Relaxed structures from a DFT study of these cases:
- H2 adsorbed on methylated amorphous SiO2 (a model of SiOCH), with 2.8 Si-CH3 and 1.4 OH per nm², carrying the product of Mo(CO)6 → Mo(CO)5* + CO
- the reaction Mo(CO)5* + H2 → Mo(CO)5(H2) (which leaves the surface) on methylated amorphous SiO2 (a model of SiOCH), with 2.8 Si-CH3 and 1.4 OH per nm², carrying the product of Mo(CO)6 → Mo(CO)5* + CO
- the reaction Mo(CO)5* + H2 → Mo(CO)4(H2)* + CO on methylated amorphous SiO2 (a model of SiOCH), with 2.8 Si-CH3 and 1.4 OH per nm², carrying the product of Mo(CO)6 → Mo(CO)5* + CO

They can include metastable forms and reference structures, such as a clean host or a free molecule. Learned potentials proposed many of the starting structures, and made any amorphous part.

A slab (C9H22MoO61Si29), relaxed in r2SCAN+rVV10 with the first 34 atoms held:
122
Lattice="12.0481 0 0 -0.1842 12.0409 0 0 0 30" pbc="T T F"
H 6.495 8.504 6
H 1.397 2.37 6.221
H 5.891 4.253 6.189
H 11.44 11.547 6.236
O 0.269 11.59 6.618
O 0.771 2.226 6.933
O 8.161 3.645 7.092
H 10.634 4.226 7.212
Si 6.606 3.958 7.436
Si 6.571 8.685 7.449
Si 0.771 0.764 7.654
O 7.192 10.182 7.744
H 2.94 4.14 7.884
Si 9.444 3.98 8.027
O 5.941 2.668 8.148
O 7.549 7.546 8.092
O 5.076 8.57 8.086
O 2.237 0.405 8.21
O 6.488 5.182 8.481
O 9.145 0.083 8.704
O 11.695 0.874 8.784
O 9.067 5.368 8.81
O 3.884 10.753 8.875
O 9.703 2.679 8.951
Si 7.654 6.183 8.968
Si 7.948 10.878 9
Si 3.326 0.06 9.346
Si 10.2 1.178 9.301
Si 4.285 9.267 9.312
O 8.806 9.659 9.647
O 2.968 8.441 9.835
O 6.863 11.426 10.101
O 5.329 9.28 10.562
O 2.308 11.819 10.685
Si 3.017 4.298 9.331
O 3.023 5.893 9.476
O 4.475 1.161 9.663
Si 5.369 2.513 9.671
O 4.383 3.742 9.991
O 1.8 3.598 10.144
O 7.311 6.459 10.517
Si 2.845 7.025 10.584
O 6.537 2.627 10.811
O 10.325 1.084 10.903
Si 9.197 9.483 11.215
O 1.401 6.79 11.284
O 11.727 3.257 11.535
O 10.67 10.038 11.489
O 4.123 7.048 11.598
Si 1.297 3.316 11.66
O 9.026 7.967 11.716
Si 7.088 11.472 11.714
Si 10.468 2.329 11.929
O 9.044 3.155 11.863
Si 4.985 8.398 11.919
Si 7.582 2.416 12.038
Si 7.689 7.081 11.952
Si 1.998 0.301 12.126
O 7.933 0.848 12.059
O 8.159 10.345 12.097
O 1.969 1.931 12.207
O 0.313 11.834 12.333
O 6.421 7.955 12.511
O 1.689 4.573 12.634
Si 1.154 6.115 12.749
O 5.852 11.289 12.749
Si 11.434 10.607 12.792
O 4.045 9.268 12.905
O 8.017 5.958 13.036
O 0.288 9.359 13.28
O 2.736 11.619 13.253
O 10.763 1.814 13.414
O 11.7 6.121 13.361
O 7.081 2.762 13.54
H 9.237 3.904 13.733
O 1.936 7.168 13.727
Si 3.348 10.289 13.944
O 10.418 11.232 13.906
Si 1.134 8.465 14.336
Si 5.976 11.272 14.407
Si 10.338 0.701 14.513
O 9.177 4.277 14.622
Si 8.507 5.77 14.583
H 7.012 9.104 14.573
H 8.244 10.35 14.71
O 8.782 1 14.817
O 6.247 0.743 14.933
Si 7.409 1.884 14.917
Si 11.307 6.469 14.948
O 2.283 9.478 14.857
O 9.718 6.806 14.959
C 7.233 10.082 15.006
O 4.496 10.791 14.981
H 6.227 5.483 15.437
O 0.065 7.853 15.377
C 7.105 6.061 15.729
H 6.835 7.119 15.698
O 11.23 0.944 15.826
H 11.454 4.158 15.783
H 0.895 5.074 16.084
C 11.851 5.129 16.076
H 7.201 9.996 16.092
H 11.653 0.213 16.287
C 7.288 2.792 16.5
H 6.4 3.421 16.542
O 3.887 2.375 16.663
H 8.169 3.396 16.698
H 10.163 9.736 16.696
H 7.355 5.818 16.762
C 4.004 1.257 16.876
H 11.531 5.338 17.099
O 0.798 11.117 17.098
C 1.95 11.169 17.089
H 9.817 10.209 17.154
H 7.201 2.045 17.292
Mo 3.955 11.298 17.302
C 4.027 9.277 17.637
O 4.042 8.149 17.824
C 5.914 11.497 17.861
O 6.964 11.636 18.301
C 3.56 11.65 19.177
O 3.328 11.856 20.287

A slab (C9H22MoO61Si29), relaxed in r2SCAN+rVV10 with the first 34 atoms held:
122
Lattice="12.0481 0 0 -0.1842 12.0409 0 0 0 30" pbc="T T F"
H 6.495 8.504 6
H 1.397 2.37 6.221
H 5.891 4.253 6.189
H 11.44 11.547 6.236
O 0.269 11.59 6.618
O 0.771 2.226 6.933
O 8.161 3.645 7.092
H 10.634 4.226 7.212
Si 6.606 3.958 7.436
Si 6.571 8.685 7.449
Si 0.771 0.764 7.654
O 7.192 10.182 7.744
H 2.94 4.14 7.884
Si 9.444 3.98 8.027
O 5.941 2.668 8.148
O 7.549 7.546 8.092
O 5.076 8.57 8.086
O 2.237 0.405 8.21
O 6.488 5.182 8.481
O 9.145 0.083 8.704
O 11.695 0.874 8.784
O 9.067 5.368 8.81
O 3.884 10.753 8.875
O 9.703 2.679 8.951
Si 7.654 6.183 8.968
Si 7.948 10.878 9
Si 3.326 0.06 9.346
Si 10.2 1.178 9.301
Si 4.285 9.267 9.312
O 8.806 9.659 9.647
O 2.968 8.441 9.835
O 6.863 11.426 10.101
O 5.329 9.28 10.562
O 2.308 11.819 10.685
Si 3.017 4.298 9.33
O 3.025 5.893 9.475
O 4.475 1.161 9.663
Si 5.368 2.513 9.67
O 4.383 3.742 9.991
O 1.801 3.597 10.142
O 7.311 6.46 10.516
Si 2.846 7.025 10.583
O 6.538 2.627 10.807
O 10.324 1.084 10.903
Si 9.196 9.485 11.216
O 1.4 6.788 11.28
O 11.727 3.257 11.532
O 10.667 10.042 11.495
O 4.124 7.047 11.597
Si 1.297 3.316 11.659
O 9.027 7.968 11.716
Si 7.087 11.473 11.714
Si 10.468 2.331 11.927
O 9.043 3.156 11.862
Si 4.986 8.397 11.919
Si 7.58 2.417 12.036
Si 7.69 7.081 11.952
Si 1.998 0.3 12.126
O 7.931 0.849 12.058
O 8.157 10.345 12.099
O 1.968 1.93 12.206
O 0.313 11.834 12.336
O 6.422 7.955 12.511
O 1.69 4.572 12.632
Si 1.154 6.114 12.746
Si 11.431 10.61 12.798
O 5.852 11.289 12.751
O 4.046 9.268 12.904
O 8.019 5.957 13.034
O 0.282 9.361 13.288
O 2.736 11.618 13.253
O 10.764 1.819 13.413
O 11.7 6.119 13.359
O 7.073 2.767 13.534
H 9.238 3.903 13.732
O 1.936 7.169 13.721
Si 3.349 10.287 13.943
O 10.418 11.241 13.913
Si 1.133 8.463 14.337
Si 5.975 11.276 14.409
Si 10.333 0.712 14.514
O 9.171 4.272 14.622
Si 8.507 5.768 14.582
H 7.023 9.114 14.59
H 8.247 10.368 14.726
O 8.776 1.013 14.811
O 6.241 0.749 14.932
Si 7.401 1.893 14.913
Si 11.309 6.464 14.947
O 2.285 9.474 14.855
O 9.719 6.801 14.96
C 7.235 10.095 15.018
O 4.496 10.79 14.982
H 6.222 5.491 15.423
O 0.07 7.844 15.379
C 7.101 6.062 15.723
H 6.838 7.122 15.698
O 11.207 0.956 15.839
H 11.46 4.148 15.768
H 0.895 5.066 16.083
C 11.851 5.118 16.069
H 7.193 10.015 16.105
H 11.68 0.238 16.27
C 7.273 2.802 16.496
H 6.382 3.427 16.533
O 3.85 2.39 16.593
H 8.15 3.41 16.697
C 3.966 1.276 16.831
H 7.345 5.813 16.756
H 11.525 5.318 17.092
O 0.77 11.108 17.059
C 1.922 11.177 17.057
H 7.186 2.056 17.288
Mo 3.922 11.325 17.289
C 3.996 9.312 17.667
O 4.01 8.187 17.874
C 5.877 11.542 17.866
O 6.918 11.695 18.321
H 6.977 8.286 18.449
H 7.623 8.649 18.39
C 3.506 11.706 19.154
O 3.26 11.932 20.256

A slab (C8H22MoO60Si29), relaxed in r2SCAN+rVV10 with the first 34 atoms held:
120
Lattice="12.0481 0 0 -0.1842 12.0409 0 0 0 30" pbc="T T F"
H 6.495 8.504 6
H 1.397 2.37 6.221
H 5.891 4.253 6.189
H 11.44 11.547 6.236
O 0.269 11.59 6.618
O 0.771 2.226 6.933
O 8.161 3.645 7.092
H 10.634 4.226 7.212
Si 6.606 3.958 7.436
Si 6.571 8.685 7.449
Si 0.771 0.764 7.654
O 7.192 10.182 7.744
H 2.94 4.14 7.884
Si 9.444 3.98 8.027
O 5.941 2.668 8.148
O 7.549 7.546 8.092
O 5.076 8.57 8.086
O 2.237 0.405 8.21
O 6.488 5.182 8.481
O 9.145 0.083 8.704
O 11.695 0.874 8.784
O 9.067 5.368 8.81
O 3.884 10.753 8.875
O 9.703 2.679 8.951
Si 7.654 6.183 8.968
Si 7.948 10.878 9
Si 3.326 0.06 9.346
Si 10.2 1.178 9.301
Si 4.285 9.267 9.312
O 8.806 9.659 9.647
O 2.968 8.441 9.835
O 6.863 11.426 10.101
O 5.329 9.28 10.562
O 2.308 11.819 10.685
Si 3.019 4.298 9.331
O 3.028 5.893 9.471
O 4.475 1.161 9.663
Si 5.369 2.512 9.671
O 4.384 3.74 9.992
O 1.8 3.603 10.147
O 7.312 6.459 10.517
Si 2.85 7.024 10.581
O 6.54 2.622 10.809
O 10.323 1.082 10.903
Si 9.201 9.482 11.212
O 1.404 6.787 11.279
O 11.728 3.254 11.541
O 10.677 10.034 11.477
O 4.128 7.044 11.594
Si 1.299 3.318 11.663
O 9.028 7.967 11.716
Si 7.085 11.466 11.717
Si 10.468 2.326 11.93
O 9.044 3.15 11.864
Si 4.985 8.397 11.919
Si 7.581 2.414 12.039
Si 7.69 7.082 11.953
Si 2 0.302 12.126
O 7.925 0.844 12.075
O 8.166 10.346 12.094
O 1.971 1.933 12.208
O 0.314 11.837 12.333
O 6.422 7.956 12.512
O 1.687 4.576 12.638
Si 1.156 6.121 12.746
Si 11.431 10.61 12.782
O 5.853 11.267 12.752
O 4.032 9.26 12.899
O 8.019 5.958 13.036
O 2.74 11.621 13.249
O 0.279 9.363 13.282
O 10.76 1.81 13.419
O 11.701 6.13 13.355
O 7.083 2.777 13.537
H 9.221 3.9 13.746
O 1.936 7.177 13.722
Si 3.35 10.288 13.94
O 10.393 11.24 13.873
Si 1.133 8.473 14.334
Si 5.975 11.267 14.414
Si 10.318 0.689 14.504
O 9.178 4.282 14.632
Si 8.505 5.776 14.586
H 7.014 9.106 14.625
H 8.25 10.352 14.679
O 6.239 0.75 14.905
O 8.784 1.04 14.859
Si 7.386 1.899 14.919
Si 11.307 6.479 14.94
O 2.276 9.491 14.859
O 9.719 6.81 14.958
C 7.248 10.097 15.018
O 4.496 10.779 14.979
H 6.223 5.5 15.435
O 0.07 7.853 15.378
H 11.474 4.16 15.709
C 7.102 6.075 15.728
H 6.835 7.133 15.695
O 11.263 0.748 15.815
H 0.894 5.083 16.09
C 11.85 5.122 16.055
H 7.247 10.053 16.107
H 11.06 1.387 16.5
C 7.227 2.815 16.494
H 6.317 3.413 16.52
H 8.081 3.454 16.695
H 7.345 5.836 16.763
O 3.891 2.299 16.899
H 2.132 11.322 16.931
C 4.01 1.165 17.03
H 11.495 5.292 17.074
H 2.214 10.548 17.089
H 7.154 2.071 17.29
Mo 4.063 11.207 17.354
C 4.389 9.224 17.714
C 5.93 11.538 17.823
O 4.619 8.124 17.946
O 7.02 11.748 18.153
C 3.667 11.483 19.231
O 3.448 11.651 20.352

A slab (C8H22MoO60Si29), relaxed in r2SCAN+rVV10 with the first 34 atoms held:
120
Lattice="12.0481 0 0 -0.1842 12.0409 0 0 0 30" pbc="T T F"
H 6.495 8.504 6
H 1.397 2.37 6.221
H 5.891 4.253 6.189
H 11.44 11.547 6.236
O 0.269 11.59 6.618
O 0.771 2.226 6.933
O 8.161 3.645 7.092
H 10.634 4.226 7.212
Si 6.606 3.958 7.436
Si 6.571 8.685 7.449
Si 0.771 0.764 7.654
O 7.192 10.182 7.744
H 2.94 4.14 7.884
Si 9.444 3.98 8.027
O 5.941 2.668 8.148
O 7.549 7.546 8.092
O 5.076 8.57 8.086
O 2.237 0.405 8.21
O 6.488 5.182 8.481
O 9.145 0.083 8.704
O 11.695 0.874 8.784
O 9.067 5.368 8.81
O 3.884 10.753 8.875
O 9.703 2.679 8.951
Si 7.654 6.183 8.968
Si 7.948 10.878 9
Si 3.326 0.06 9.346
Si 10.2 1.178 9.301
Si 4.285 9.267 9.312
O 8.806 9.659 9.647
O 2.968 8.441 9.835
O 6.863 11.426 10.101
O 5.329 9.28 10.562
O 2.308 11.819 10.685
Si 3.019 4.299 9.331
O 3.029 5.894 9.473
O 4.475 1.161 9.663
Si 5.369 2.512 9.671
O 4.384 3.74 9.992
O 1.8 3.603 10.146
O 7.31 6.46 10.517
Si 2.85 7.024 10.582
O 6.539 2.623 10.81
O 10.322 1.081 10.903
Si 9.199 9.48 11.213
O 1.404 6.788 11.28
O 11.727 3.254 11.539
O 10.677 10.027 11.476
O 4.127 7.046 11.596
Si 1.297 3.319 11.661
O 9.026 7.965 11.716
Si 7.086 11.467 11.717
Si 10.469 2.325 11.928
O 9.046 3.151 11.862
Si 4.985 8.399 11.92
Si 7.582 2.415 12.04
Si 7.687 7.082 11.953
Si 1.994 0.303 12.123
O 7.925 0.845 12.074
O 8.166 10.346 12.095
O 1.968 1.933 12.207
O 0.306 11.839 12.323
O 6.422 7.958 12.513
O 1.685 4.575 12.637
Si 1.155 6.12 12.746
Si 11.433 10.607 12.778
O 5.854 11.27 12.753
O 4.035 9.264 12.902
O 8.015 5.956 13.035
O 2.726 11.617 13.248
O 0.289 9.365 13.276
O 10.762 1.807 13.416
O 11.698 6.13 13.354
O 7.091 2.781 13.539
H 9.226 3.9 13.735
O 1.935 7.174 13.724
Si 3.344 10.289 13.939
O 10.397 11.233 13.872
Si 1.134 8.472 14.334
Si 5.966 11.277 14.416
Si 10.323 0.684 14.5
O 9.188 4.28 14.622
Si 8.506 5.77 14.583
H 6.976 9.106 14.694
H 8.23 10.337 14.69
O 6.242 0.759 14.903
O 8.789 1.031 14.856
Si 7.397 1.899 14.919
Si 11.305 6.48 14.938
O 2.279 9.485 14.862
O 9.716 6.809 14.957
C 7.227 10.109 15.045
O 4.482 10.803 14.975
H 6.229 5.474 15.437
O 0.065 7.857 15.373
H 11.472 4.165 15.717
C 7.104 6.055 15.729
H 6.829 7.112 15.699
O 11.273 0.744 15.809
H 0.895 5.087 16.086
C 11.852 5.128 16.056
H 7.233 10.109 16.136
H 11.086 1.398 16.484
C 7.262 2.805 16.502
H 6.36 3.413 16.547
O 3.913 2.476 16.69
H 8.127 3.433 16.698
H 2.027 11.618 16.682
H 7.353 5.815 16.762
C 3.982 1.343 16.865
H 2.032 10.856 16.913
H 11.504 5.304 17.076
H 7.192 2.054 17.291
Mo 3.898 11.393 17.283
C 4.008 9.411 17.771
C 5.757 11.605 17.852
O 4.086 8.312 18.085
O 6.842 11.746 18.229
C 3.392 11.799 19.108
O 3.289 0.006 20.199

A slab (C9H22MoO61Si29), relaxed in r2SCAN+rVV10 with the first 34 atoms held:
122
Lattice="12.0481 0 0 -0.1842 12.0409 0 0 0 30" pbc="T T F"
H 6.495 8.504 6
H 1.397 2.37 6.221
H 5.891 4.253 6.189
H 11.44 11.547 6.236
O 0.269 11.59 6.618
O 0.771 2.226 6.933
O 8.161 3.645 7.092
H 10.634 4.226 7.212
Si 6.606 3.958 7.436
Si 6.571 8.685 7.449
Si 0.771 0.764 7.654
O 7.192 10.182 7.744
H 2.94 4.14 7.884
Si 9.444 3.98 8.027
O 5.941 2.668 8.148
O 7.549 7.546 8.092
O 5.076 8.57 8.086
O 2.237 0.405 8.21
O 6.488 5.182 8.481
O 9.145 0.083 8.704
O 11.695 0.874 8.784
O 9.067 5.368 8.81
O 3.884 10.753 8.875
O 9.703 2.679 8.951
Si 7.654 6.183 8.968
Si 7.948 10.878 9
Si 3.326 0.06 9.346
Si 10.2 1.178 9.301
Si 4.285 9.267 9.312
O 8.806 9.659 9.647
O 2.968 8.441 9.835
O 6.863 11.426 10.101
O 5.329 9.28 10.562
O 2.308 11.819 10.685
Si 3.014 4.3 9.33
O 3.029 5.895 9.474
O 4.477 1.16 9.664
Si 5.367 2.514 9.67
O 4.378 3.739 9.992
O 1.791 3.608 10.14
O 7.312 6.462 10.516
Si 2.848 7.025 10.584
O 6.539 2.636 10.806
O 10.325 1.084 10.903
Si 9.199 9.487 11.215
O 1.404 6.786 11.284
O 11.728 3.253 11.546
O 10.672 10.043 11.49
O 4.125 7.049 11.599
Si 1.299 3.317 11.659
O 9.028 7.971 11.718
Si 7.087 11.475 11.714
Si 10.47 2.324 11.936
O 9.046 3.153 11.873
Si 4.987 8.399 11.92
O 7.928 0.853 12.05
Si 7.579 2.421 12.036
Si 7.69 7.085 11.952
Si 2.002 0.303 12.126
O 8.162 10.351 12.098
O 1.98 1.932 12.19
O 0.317 11.837 12.34
O 6.423 7.959 12.512
O 1.696 4.571 12.635
Si 1.16 6.113 12.75
Si 11.439 10.606 12.793
O 5.855 11.292 12.755
O 4.048 9.271 12.906
O 8.016 5.96 13.033
O 0.292 9.356 13.274
O 2.742 11.623 13.252
O 10.766 1.802 13.421
O 11.706 6.117 13.363
O 7.066 2.768 13.533
H 9.236 3.907 13.718
O 1.942 7.167 13.725
Si 3.351 10.291 13.945
O 10.426 11.227 13.914
Si 1.137 8.464 14.333
Si 5.973 11.281 14.413
Si 10.315 0.692 14.513
O 9.178 4.273 14.611
Si 8.51 5.767 14.579
H 6.997 9.113 14.613
H 8.243 10.35 14.687
O 8.753 0.988 14.779
O 6.224 0.756 14.938
Si 7.395 1.888 14.908
Si 11.31 6.469 14.948
O 2.284 9.479 14.855
H 1.918 2.25 14.996
O 9.72 6.803 14.955
C 7.237 10.098 15.016
O 4.497 10.79 14.986
H 1.231 2.087 15.233
H 6.231 5.477 15.436
O 0.069 7.851 15.374
C 7.109 6.053 15.729
H 6.839 7.111 15.703
H 11.432 4.164 15.8
O 11.131 0.93 15.875
H 0.888 5.058 16.082
C 11.846 5.13 16.082
H 7.231 10.039 16.104
H 11.677 0.24 16.266
C 7.317 2.785 16.5
H 6.448 3.437 16.565
H 8.218 3.362 16.69
H 7.362 5.806 16.76
O 4.021 2.391 16.861
C 4.075 1.255 16.99
O 0.798 11.172 17.039
H 11.537 5.353 17.106
C 1.951 11.202 17.059
H 7.223 2.031 17.285
Mo 3.952 11.278 17.316
C 3.977 9.247 17.614
O 3.968 8.117 17.791
C 5.908 11.438 17.903
O 6.952 11.57 18.357
C 3.536 11.587 19.194
O 3.288 11.766 20.305

A slab (C9H22MoO61Si29), relaxed in r2SCAN+rVV10 with the first 34 atoms held:
122
Lattice="12.0481 0 0 -0.1842 12.0409 0 0 0 30" pbc="T T F"
H 6.495 8.504 6
H 1.397 2.37 6.221
H 5.891 4.253 6.189
H 11.44 11.547 6.236
O 0.269 11.59 6.618
O 0.771 2.226 6.933
O 8.161 3.645 7.092
H 10.634 4.226 7.212
Si 6.606 3.958 7.436
Si 6.571 8.685 7.449
Si 0.771 0.764 7.654
O 7.192 10.182 7.744
H 2.94 4.14 7.884
Si 9.444 3.98 8.027
O 5.941 2.668 8.148
O 7.549 7.546 8.092
O 5.076 8.57 8.086
O 2.237 0.405 8.21
O 6.488 5.182 8.481
O 9.145 0.083 8.704
O 11.695 0.874 8.784
O 9.067 5.368 8.81
O 3.884 10.753 8.875
O 9.703 2.679 8.951
Si 7.654 6.183 8.968
Si 7.948 10.878 9
Si 3.326 0.06 9.346
Si 10.2 1.178 9.301
Si 4.285 9.267 9.312
O 8.806 9.659 9.647
O 2.968 8.441 9.835
O 6.863 11.426 10.101
O 5.329 9.28 10.562
O 2.308 11.819 10.685
Si 3.017 4.298 9.33
O 3.026 5.893 9.475
O 4.475 1.161 9.663
Si 5.368 2.514 9.67
O 4.383 3.742 9.991
O 1.8 3.598 10.142
O 7.31 6.46 10.516
Si 2.846 7.025 10.583
O 6.538 2.628 10.807
O 10.324 1.084 10.903
Si 9.196 9.484 11.216
O 1.401 6.787 11.28
O 11.727 3.257 11.532
O 10.668 10.041 11.494
O 4.124 7.047 11.598
Si 1.297 3.316 11.659
O 9.026 7.968 11.716
Si 7.087 11.473 11.715
Si 10.468 2.33 11.927
O 9.043 3.155 11.862
Si 4.986 8.398 11.919
Si 7.58 2.418 12.036
Si 7.689 7.082 11.952
Si 1.997 0.3 12.126
O 7.93 0.849 12.058
O 8.158 10.345 12.098
O 1.968 1.93 12.206
O 0.312 11.834 12.335
O 6.422 7.956 12.512
O 1.69 4.572 12.632
Si 1.154 6.114 12.746
Si 11.432 10.609 12.798
O 5.853 11.288 12.753
O 4.046 9.269 12.905
O 8.018 5.957 13.033
O 0.283 9.36 13.286
O 2.735 11.618 13.253
O 10.764 1.818 13.413
O 11.7 6.12 13.358
O 7.074 2.768 13.534
H 9.24 3.903 13.728
O 1.936 7.168 13.722
Si 3.348 10.287 13.943
O 10.419 11.24 13.912
Si 1.133 8.462 14.336
Si 5.974 11.278 14.411
Si 10.332 0.71 14.513
O 9.176 4.272 14.619
Si 8.508 5.766 14.581
H 7.015 9.112 14.611
H 8.245 10.363 14.718
O 8.774 1.01 14.808
O 6.239 0.751 14.932
Si 7.401 1.893 14.913
Si 11.308 6.464 14.946
O 2.285 9.474 14.855
O 9.719 6.801 14.958
C 7.235 10.098 15.024
O 4.494 10.791 14.983
H 6.229 5.472 15.433
O 0.069 7.844 15.378
C 7.103 6.056 15.724
H 6.827 7.112 15.687
O 11.204 0.955 15.839
H 11.47 4.145 15.758
H 0.893 5.077 16.096
C 11.85 5.118 16.069
H 7.205 10.034 16.112
H 11.674 0.237 16.273
C 7.28 2.797 16.498
H 6.378 3.406 16.55
O 3.848 2.394 16.605
H 8.149 3.418 16.69
C 3.96 1.278 16.832
H 7.352 5.819 16.759
H 11.508 5.31 17.089
O 0.76 11.102 17.057
C 1.911 11.174 17.057
H 7.214 2.047 17.288
Mo 3.911 11.327 17.288
C 3.99 9.312 17.659
O 4.01 8.188 17.869
C 5.858 11.544 17.884
O 6.894 11.694 18.352
C 3.487 11.706 19.152
H 5.24 2.667 19.438
H 5.738 2.231 19.774
O 3.24 11.928 20.255

A slab (C9H20MoO61Si29), relaxed in r2SCAN+rVV10 with the first 34 atoms held:
120
Lattice="12.0481 0 0 -0.1842 12.0409 0 0 0 30" pbc="T T F"
H 6.495 8.504 6
H 1.397 2.37 6.221
H 5.891 4.253 6.189
H 11.44 11.547 6.236
O 0.269 11.59 6.618
O 0.771 2.226 6.933
O 8.161 3.645 7.092
H 10.634 4.226 7.212
Si 6.606 3.958 7.436
Si 6.571 8.685 7.449
Si 0.771 0.764 7.654
O 7.192 10.182 7.744
H 2.94 4.14 7.884
Si 9.444 3.98 8.027
O 5.941 2.668 8.148
O 7.549 7.546 8.092
O 5.076 8.57 8.086
O 2.237 0.405 8.21
O 6.488 5.182 8.481
O 9.145 0.083 8.704
O 11.695 0.874 8.784
O 9.067 5.368 8.81
O 3.884 10.753 8.875
O 9.703 2.679 8.951
Si 7.654 6.183 8.968
Si 7.948 10.878 9
Si 3.326 0.06 9.346
Si 10.2 1.178 9.301
Si 4.285 9.267 9.312
O 8.806 9.659 9.647
O 2.968 8.441 9.835
O 6.863 11.426 10.101
O 5.329 9.28 10.562
O 2.308 11.819 10.685
Si 3.017 4.298 9.33
O 3.025 5.893 9.475
O 4.475 1.161 9.663
Si 5.368 2.514 9.67
O 4.383 3.742 9.991
O 1.8 3.597 10.142
O 7.311 6.46 10.516
Si 2.846 7.025 10.583
O 6.538 2.628 10.807
O 10.324 1.084 10.903
Si 9.196 9.485 11.216
O 1.4 6.788 11.28
O 11.727 3.257 11.533
O 10.668 10.042 11.495
O 4.124 7.047 11.597
Si 1.297 3.316 11.659
O 9.027 7.968 11.716
Si 7.087 11.473 11.714
Si 10.468 2.331 11.927
O 9.043 3.156 11.863
Si 4.986 8.397 11.919
Si 7.58 2.418 12.036
Si 7.69 7.082 11.952
Si 1.998 0.3 12.126
O 7.93 0.85 12.058
O 8.158 10.346 12.098
O 1.968 1.93 12.206
O 0.313 11.834 12.336
O 6.422 7.955 12.512
O 1.69 4.572 12.632
Si 1.154 6.114 12.746
Si 11.432 10.61 12.798
O 5.853 11.288 12.752
O 4.046 9.268 12.904
O 8.018 5.958 13.034
O 0.282 9.36 13.287
O 2.736 11.619 13.253
O 10.764 1.818 13.413
O 11.701 6.119 13.359
O 7.072 2.768 13.534
H 9.237 3.902 13.731
O 1.937 7.168 13.721
Si 3.349 10.287 13.943
O 10.419 11.241 13.913
Si 1.133 8.462 14.336
Si 5.974 11.277 14.41
Si 10.331 0.711 14.514
O 9.17 4.271 14.622
Si 8.507 5.767 14.582
H 7.017 9.113 14.602
H 8.246 10.364 14.714
O 8.774 1.012 14.809
O 6.239 0.75 14.932
Si 7.4 1.893 14.913
Si 11.309 6.464 14.947
O 2.285 9.474 14.854
O 9.72 6.8 14.959
C 7.237 10.097 15.019
O 4.496 10.79 14.982
H 6.225 5.487 15.431
O 0.07 7.844 15.379
C 7.103 6.063 15.725
H 6.836 7.121 15.693
O 11.201 0.955 15.841
H 11.452 4.149 15.775
H 0.895 5.061 16.078
C 11.851 5.118 16.071
H 7.208 10.028 16.107
H 11.678 0.239 16.271
C 7.275 2.8 16.497
H 6.385 3.427 16.536
O 3.854 2.392 16.605
H 8.154 3.405 16.699
C 3.966 1.277 16.837
H 7.35 5.82 16.759
H 11.532 5.325 17.095
O 0.765 11.108 17.053
C 1.916 11.177 17.054
H 7.186 2.052 17.288
Mo 3.915 11.324 17.29
C 3.984 9.309 17.659
O 3.998 8.183 17.861
C 5.868 11.53 17.876
O 6.908 11.672 18.336
C 3.496 11.703 19.154
O 3.248 11.927 20.256
